Calculated properties

Formula	Symmetry	Case	Method	Remark	Result	measured
Bi2.571Sb1.429GeTe7	P-3m1	random alloy	HSE06	-	gaps to the conduction edge at other points (L) 0.99 eV; gaps to the conduction edge at other points (near k = (0.34, 0, 0.32)) 1.04 eV; gaps to the conduction edge at other points (near k = (0, 0.15, 0.13)) 1.08 eV	-
D03 Ta3W	Fm-3m	dilute Mn solute	r2SCAN	it replaces Ta	heat of solution at saturation 0.43 eV; change of volume -4.2 Å³ per solute atom; solute moment 3.1 μB	-
Mg3ZnO4	Cm, no. 8	V(O) defect, site 2a at 0.3 0 0.3	HSE06	further charges may be stable	transition level above valence band (+2/+1) 2.22 eV; transition level below conduction band (+2/+1) 2.10 eV; transition level above valence band (+1/0) 2.32 eV; transition level below conduction band (+1/0) 2.00 eV	-
bcc Fe	Im-3m	-	r2SCAN	-	magnetisation 2.62 T; spin polarisation at Fermi level -66 %	saturation magnetisation = 2.2 T (0 K)
Ge4Se3S	Pmn2_1, no. 31	(100) surface plane, outermost layer Ge2SeS, subsurface Ge2Se2, from the bulk band edges	HSE06	-	ionization potential 4.67 eV	-
Sc(TeO3)F	Pnna	Sc on Te's site	r2SCAN with HSE06 band edges	-	unpaired electrons (charge +1) 0.00; unpaired electrons (charge 0) 1; unpaired electrons (charge -1) 0.00	-
Zn2SnSiP4	I-4, no. 82	O(P) defect, in the growth that favours it most	r2SCAN with HSE06 band edges	further charges may be stable	formation energy with Fermi level in mid gap 2.31 eV	-
Mg5Rh4Au	P4/mmm, no. 123	(001) surface plane, outermost layer Au, subsurface Mg	r2SCAN	-	work function 4.77 eV	-
ThRhSn	P-62m	(11-21) surface, ending in RhSn over Th	r2SCAN	-	work function 3.97 eV	-
SrIrIn4	Pmma, no. 51	(100) surface plane, outermost layer a half-occupied layer of In, subsurface In and SrIrIn	r2SCAN	-	surface energy 1.01 J/m2	-
BixSb1−xO2 (x = 0.25)	C2/c, no. 15	disordered solid solution	r2SCAN	-	formation energy -1.40 eV/atom	-
silicon (Si)	-	Cl(i)–As(Si)	HSE06	-	transition level above valence band (+2/0) 0.46 eV; transition level below conduction band (+2/0) 0.68 eV	-
Cu2MgSiTe3S	Cm, no. 8	Co(Mg) defect, in the growth that favours it most	r2SCAN+rVV10 with HSE06 band edges	-	formation energy with Fermi level at valence band top (charge +1) 1.47 eV; formation energy with Fermi level at valence band top (charge 0) 1.16 eV; formation energy with Fermi level at valence band top (charge -1) 2.15 eV; formation energy with Fermi level at valence band top (charge -2) 4.34 eV; formation energy with Fermi level at valence band top (charge -3) 6.57 eV	-
Ga2Al2As2O9	Pbam, no. 55	As(Ga) defect	r2SCAN with HSE06 band edges	further charges may be stable	unpaired electrons (charge +2) 0.00; unpaired electrons (charge 0) 0.00; unpaired electrons (charge -1) 1; unpaired electrons (charge -4) 0.00	-
SrMo3O6(PO4)2	P2_1/m, no. 11	(001) surface plane, outermost layer O, subsurface O and O	r2SCAN+U	-	moment within spheres of topmost atoms (Mo) 0.01 μB	-
beta-gallium oxide	-	H(i)–Mg(Ga)	r2SCAN	-	binding energy (positive if they attract) (Mg_Ga(0) + H_i(+1) → Mg_Ga–H_i(+1)) 0.33 eV; binding energy (positive if they attract) (Mg_Ga(-1) + H_i(+1) → Mg_Ga–H_i(0)) 0.65 eV	-
BaZn2V2O8	P-3, no. 147	(0001) surface plane, outermost layer a half-occupied layer of Ba, subsurface 3 O, from the bulk band edges	r2SCAN	-	ionization potential 5.27 eV	-
BaCoS2	P-1, no. 2	(010) surface plane, outermost layer S, subsurface Ba	r2SCAN	-	tensile surface stress averaged over directions 0.7 N/m	-
Ca2Cu2Zn15	R-3m, no. 166	V(Cu)× defect, Cu-rich	r2SCAN	-	formation energy 0.62 eV	-
CaPd2F11	I4/mcm, no. 140	(100) surface plane, outermost layer a half-occupied layer of CaF, subsurface 2 F	r2SCAN	The work function lies outside the usual range, so it may be wrong	surface energy 0.26 J/m2	-
Fe4Pt	I4/m, no. 87	(110) surface plane, outermost layer Fe, subsurface Fe and, on the other side, outermost layer Fe, subsurface Pt	r2SCAN	-	mean surface energy 2.42 J/m²; mean tensile surface stress averaged over directions 2.7 N/m	-
β-lithium orthotantalate	-	Mg(Li) defect, site 8f at 0.04 0.1 0.13	r2SCAN with HSE06 band edges	further charges may be stable	zero phonon line (hole capture at charge 0) 4.85 eV; relaxation energy (hole capture at charge 0) 1.43 eV; mean phonon energy (hole capture at charge 0) 65 meV; lower bound on the Huang Rhys factor (hole capture at charge 0) 21.8; classical barrier to nonradiative capture (hole capture at charge 0) 2.05 eV; emission peak if radiative (hole capture at charge 0) 3.42 eV	-
Mg3WN4	Pmn2_1, no. 31	O(N) defect, site 2a at 0 0.14 0.6	r2SCAN with HSE06 band edges	-	unpaired electrons (charge +1) 0.00; unpaired electrons (charge 0) 1; unpaired electrons (charge -1) 0.00	-
ZrGeO4	I41/amd	(101) surface, ending in Zr over 2 O	r2SCAN	-	filled surface states above valence top 0.73 eV; empty surface states below conduction bottom 0.18 eV; tensile surface stress averaged over directions -0.6 N/m	-